Simulation summary

Within PBEsol+DMFT at 600 K with a fixed double counting, paramagnetic, NaMo6Se8 in R-3 (double counting: fixed, kelvin: 600) is found to have a DMFT spectral gap in the paramagnetic state of 0.0 eV, a m*/m_band (DMFT) of 1.12, an electronic specific heat coefficient γ per formula unit from dynamical mean-field theory of 26.0 mJ/(mol K²), a maximum persistent local moment μ_loc (one Cartesian component, paramagnetic DMFT) of 0.10 Bohr magnetons and a largest instantaneous local magnetic moment along one axis from DMFT of 1.73 Bohr magnetons.
Mn1 Ti1 in Pm-3m, cubic was studied in r2SCAN+DMFT at 600 K with a fixed double counting, paramagnetic, where its DMFT spectral gap in the paramagnetic state equals 0.0 eV, its m*/m_band (DMFT) equals 1.42, its electronic specific heat coefficient γ per formula unit from dynamical mean-field theory equals 8.7 mJ/(mol K²), its largest instantaneous local magnetic moment along one axis from DMFT equals 1.94 Bohr magnetons and its maximum persistent local moment μ_loc (one Cartesian component, paramagnetic DMFT) equals 0.49 Bohr magnetons.
Within PBEsol+DMFT at 600 K with a fixed double counting, paramagnetic, Mn7F16 in R-3 (double counting: fixed, bands: pbesol, kelvin: 600) is found to have a DMFT spectral gap in the paramagnetic state of 2.39 eV, a maximum persistent local moment μ_loc (one Cartesian component, paramagnetic DMFT) of 4.90 Bohr magnetons and a largest instantaneous local magnetic moment along one axis from DMFT of 4.91 Bohr magnetons.
Within PBEsol+DMFT at 600 K with U = 4.2 eV and J = 0.64 eV, paramagnetic, MgMo2O4 in Fd-3m (u: 4.2, j: 0.64, double counting: following, bands: pbesol, kelvin: 600) is found to have a DMFT spectral gap in the paramagnetic state of 1.17 eV, a maximum persistent local moment μ_loc (one Cartesian component, paramagnetic DMFT) of 2.65 Bohr magnetons and a largest instantaneous local magnetic moment along one axis from DMFT of 2.85 Bohr magnetons.
Al1 Mn4 V3 in Pmmm, orthorhombic was studied in PBEsol+DMFT at 600 K with a fixed double counting, paramagnetic, where its DMFT spectral gap in the paramagnetic state equals 0.0 eV, its m*/m_band (DMFT) equals 1.83, its electronic specific heat coefficient γ per formula unit from dynamical mean-field theory equals 38.8 mJ/(mol K²), its instantaneous local moment (DFT+DMFT) equals 2.219 Bohr magnetons and its long-time μ_loc (DMFT) equals 1.02 Bohr magnetons.
Within PBEsol+DMFT at 600 K with a fixed double counting, paramagnetic, Fe1 Tc1 Ti2 in Fm-3m, cubic is found to have a DMFT spectral gap in the paramagnetic state of 0.0 eV, a m*/m_band (DMFT) of 1.28, an electronic specific heat coefficient γ per formula unit from dynamical mean-field theory of 13.9 mJ/(mol K²), a largest instantaneous local magnetic moment along one axis from DMFT of 1.76 Bohr magnetons and a long-time μ_loc (DMFT) of 0.28 Bohr magnetons.
Within r2SCAN+DMFT at 600 K with a fixed double counting, paramagnetic, Re1 Ta2 W1 in Fm-3m, cubic is found to have a DMFT spectral gap in the paramagnetic state of 0.0 eV, a m*/m_band (DMFT) of 1.06, an instantaneous local moment (DFT+DMFT) of 1.674 Bohr magnetons and a long-time μ_loc (DMFT) of 0.04 Bohr magnetons.
G-phase Hf6Co16Si7 was studied in PBEsol+DMFT at 600 K with a fixed double counting, paramagnetic, where its DMFT spectral gap in the paramagnetic state equals 0.0 eV, its m*/m_band (DMFT) equals 1.41, its electronic specific heat coefficient γ per formula unit from dynamical mean-field theory equals 106.1 mJ/(mol K²), its largest instantaneous local magnetic moment along one axis from DMFT equals 1.41 Bohr magnetons and its maximum persistent local moment μ_loc (one Cartesian component, paramagnetic DMFT) equals 0.25 Bohr magnetons.
Al2 Co1 Mn1 in P4/mmm, tetragonal was studied in PBEsol+DMFT at 600 K with a fixed double counting, paramagnetic, where its DMFT spectral gap in the paramagnetic state equals 0.0 eV, its largest instantaneous local magnetic moment along one axis from DMFT equals 2.86 Bohr magnetons and its maximum persistent local moment μ_loc (one Cartesian component, paramagnetic DMFT) equals 2.40 Bohr magnetons.
Fe2 Ga3 Mn1 in C2/m, monoclinic (double counting: fixed, bands: pbesol, kelvin: 600) was studied in PBEsol+DMFT at 600 K with a fixed double counting, paramagnetic, where its DMFT spectral gap in the paramagnetic state equals 0.0 eV, its long-time μ_loc (DMFT) equals 2.97 Bohr magnetons and its largest instantaneous local magnetic moment along one axis from DMFT equals 3.25 Bohr magnetons.
TaCo2B2 in C2/m (double counting: fixed, bands: r2scan, kelvin: 600) was studied in r2SCAN+DMFT at 600 K with a fixed double counting, paramagnetic, where its DMFT spectral gap in the paramagnetic state equals 0.0 eV, its m*/m_band (DMFT) equals 1.39, its electronic specific heat coefficient γ per formula unit from dynamical mean-field theory equals 10.1 mJ/(mol K²), its maximum persistent local moment μ_loc (one Cartesian component, paramagnetic DMFT) equals 0.28 Bohr magnetons and its largest instantaneous local magnetic moment along one axis from DMFT equals 1.44 Bohr magnetons.
Co3 Fe2 Mn1 in P4/mmm, tetragonal was studied in PBEsol+DMFT at 600 K with a fixed double counting, paramagnetic, where its DMFT spectral gap in the paramagnetic state equals 0.0 eV, its largest instantaneous local magnetic moment along one axis from DMFT equals 3.58 Bohr magnetons and its long-time μ_loc (DMFT) equals 3.38 Bohr magnetons.
Co1 Mn1 Si2 in P21, monoclinic was studied in r2SCAN+DMFT at 600 K with a fixed double counting, paramagnetic, where its DMFT spectral gap in the paramagnetic state equals 0.0 eV.
Ruddlesden–Popper Sr3V2O7 (double counting: following, kelvin: 600) was studied in r2SCAN+DMFT at 600 K, paramagnetic, where its DMFT spectral gap in the paramagnetic state equals 0.0 eV.
Al1 Fe3 Pt4 in Pmmm, orthorhombic was studied in r2SCAN+DMFT at 600 K with a fixed double counting, paramagnetic, where its DMFT spectral gap in the paramagnetic state equals 0.0 eV, its instantaneous local moment (DFT+DMFT) equals 2.748 Bohr magnetons and its long-time μ_loc (DMFT) equals 2.49 Bohr magnetons.
Within PBEsol+DMFT at 600 K with J = 0.62 eV and a fixed double counting, paramagnetic, Fe1 Ir4 in I4/m, tetragonal (j: 0.62, double counting: fixed, bands: pbesol, kelvin: 600) is found to have a DMFT spectral gap in the paramagnetic state of 0.0 eV, a m*/m_band (DMFT) of 1.42, an electronic specific heat coefficient γ per formula unit from dynamical mean-field theory of 19.9 mJ/(mol K²), a maximum persistent local moment μ_loc (one Cartesian component, paramagnetic DMFT) of 0.86 Bohr magnetons and a largest instantaneous local magnetic moment along one axis from DMFT of 1.97 Bohr magnetons.